DFT results

When Ga2Zn2CaBa (P-3m1) is calculated with r2SCAN, the density of states N(E) averaged over approximately EF ± 0.2 eV is 0.397 states/eV per atom, the unscreened plasma energy averaged over polarisation directions is 3.613 eV, the ħω_p,ab is 3.772 eV, the Drude plasma frequency for light polarized along c is 3.273 eV, the direction-averaged ρλ is 22.45 10⁻¹⁶ Ω m² and the resistivity–mean free path product in the basal plane is 20.89 10⁻¹⁶ Ω m².
We ran PET-OMat-S (machine-learned potential) on Sn2BeMgP2As2 (P1) and found that its cell volume per atom is 24.0 Å^3/atom.
We ran r2SCAN on CdMgSSe (Pmm2) and found that its incompressibility is 56 GPa.
When WTaSi2As2 (P4mm) is calculated with MS-PBEl, the density of states N(E) averaged over approximately EF ± 0.2 eV is 0.290 states/eV per atom.
We ran PBEsol on NaYRuH6 (F-43m) (-0.8% biaxial strain in the (111) plane) and found that its static dielectric constant ε0 is 12.0.
We ran PBEsol on Zr4B2SnGe (P-6m2) and found that its frequency of the lowest Γ-point optical mode (negative values denote imaginary frequencies) is 71.46 cm^-1.
We ran PBEsol on AlBP2 (P-4m2) (+1% biaxial strain in the (001) plane, other dimensions held) and found that its strain energy is 2.388 meV/atom and its mean in-plane stress σ∥ (positive = tensile) is 2.455 GPa.
We ran PBEsol on InAgNiAu (F222) and found that its lattice parameter a is 5.630 angstrom, its unit cell dimension b is 5.603 angstrom, its cell length c is 8.106 angstrom, its volumetric mass density is 12.43 g/cm3, its nearest-neighbor distance averaged over all atoms is 2.802 angstrom and its mean interatomic distance between silver and its 12 nearest neighbouring atoms is 2.827 angstrom.
We ran r2SCAN+rVV10 on W4Se3S3Te2 (P1) (remark: doubtful: it includes the strain energy of another functional's geometry) and found that its ΔE_mix vs. Cm W2S3Te and Cm W2Se3Te is 11.22 meV/atom.
When monoclinic gallium telluride (uniaxially strained by +3% along [010]) is calculated with r2SCAN+D3(BJ), the strain energy is 5.443 meV/atom and the axial stress under uniaxial loading (tensile positive) is 1.863 GPa.
When KScS2 (R-3m) is calculated with r2SCAN0, the calculated minimum direct band gap is 4.743 eV.
When Al4BP5 (R3m) is calculated with PBEsol, the ΔHf is -0.38 eV per atom.